Computed values

Within HSE06, Y_In in cubic In2O3 (most stable geometry for each charge state) (remark: not checked against measurements) is found to have a ΔEf (q = 0) at a hydrostatic volume change ΔV/V0 = -1.5% of 75 meV, a ΔEf (q = 0) at a hydrostatic volume change ΔV/V0 = +1.5% of -72 meV, a strain-induced change in formation energy of the defect in charge state 0, most favourable orientation, (001) biaxial strain of -2% of 86 meV, a strain-induced change in formation energy of the defect in charge state 0, most favourable orientation, (001) biaxial strain of +2% of -116 meV, a ΔE_form (-1% strain, uniaxial stress ∥ [110], q = 0, most stable orientation) of -1 meV and a ΔE_form (+1% strain, uniaxial stress ∥ [110], q = 0, most stable orientation) of -32 meV.